According to PBE+D3(BJ), W4Se5Te3 (Cm) (+2.4% biaxial strain in the (100) plane, other dimensions held) has a mean NN distance of 2.597 Å, a d$_{min}$(W–first shell) of 2.548 Å and a largest W–ligand distance in the first coordination shell of 2.740 Å. According to PW91, Fe$_{4}$CoPd (Pm) has a magnetic moment per atom of 2.05 Bohr magnetons per atom. At the LDA (VWN) level, CoAl (R$\bar{3}$m) ((0001) biaxial strain, ε$_{∥}$ = +2%, ε$_{⊥}$ = 0) shows a magnetic moment per atom of 0.27 Bohr magnetons per atom. At the PET-MAD-S 1.6 (machine-learned potential) level, InGa$_{2}$AsSb$_{2}$ (I$\bar{4}$m2) shows a bulk elastic modulus of 50 GPa. At the GGA-PBE level, ZrSeTe (R3m) (at the lattice parameters of MoSeTe) shows a DOS near E$_{F}$ (about ±0.2 eV) of 0.838 states/eV per atom and a Fermi velocity averaged over the Fermi surface of 3.267 10⁵ m/s. At the r²SCAN level, NaCuH$_{2}$S$_{2}$ (Pccm) (-0.5% equibiaxial strain in (010)) shows a calculated bandgap energy of 2.06 eV. At the r²SCAN level, C$_{7}$Si (P3m1) shows an elastic stiffness c33 of 1028 GPa, an elastic stiffness c44 of 306.7 GPa, a Poisson's ratio from the Hill-averaged bulk and shear moduli of 0.119, a theoretical Vickers hardness (H$_{v}$, empirical model) of 53.72 GPa, a polycrystalline longitudinal sound velocity of 15.52 km s⁻¹ and a v$_{t}$ (polycrystal) of 10.20 km s⁻¹. At the GGA-PBEsol level, HfGeO$_{4}$ (P$\bar{4}$m2) shows a minimum optical phonon frequency ω$_{min}$ at the Γ point (imaginary modes negative) of -69.18 1/cm. At the LDA level, a 2D sheet of ordered Zr$_{0.5}$Ti$_{0.5}$Se$_{2}$ (biaxial strain ε$_{∥}$ = -0.5%) shows a DOS near E$_{F}$ (about ±0.2 eV) of 0.198 states/eV per atom, a strain energy of 0.618 meV per atom and an avg. in-plane σ$_{2D}$ (tension > 0) of -0.422 N/m. According to PET-MAD-S 1.6 (machine-learned potential), ordered AlP$_{0.5}$As$_{0.5}$ (R3m) has a minimum optical phonon frequency ω$_{min}$ at the Γ point (imaginary modes negative) of 89.86 1/cm. According to PET-OMat-S (machine-learned potential), HfFe$_{6}$Si$_{6}$ (P6/mmm) (remark: not the ground state) has a bulk elastic modulus of 179 GPa. According to rev-vdW-DF2, InB3N2P2 (P3m1) has a DOS near E$_{F}$ (about ±0.2 eV) of 0.225 states/eV per atom. According to r²SCAN, TiMoN$_{2}$ (R$\bar{3}$m) has a DOS near E$_{F}$ (about ±0.2 eV) of 0.511 states/eV per atom and a Fermi velocity averaged over the Fermi surface of 5.495 10⁵ m/s. According to r²SCAN, HfSSe (R3m) has a V/N of 24.4 A^3/atom. At the GGA-PBEsol level, RuCu4Al10 (R-3m) (+0.8% biaxial strain in the (0001) plane) shows a DOS near E$_{F}$ (about ±0.4 eV) of 0.342 states/eV per atom, a strain energy of 1.133 meV per atom and an average in-plane normal stress (+ tensile, − compressive) of 1.487 GPa. According to vdW-DF-C09, Zn$_{2}$Sc$_{2}$S$_{5}$ (P$\bar{3}$m1) has a V/N of 18.4 A^3/atom.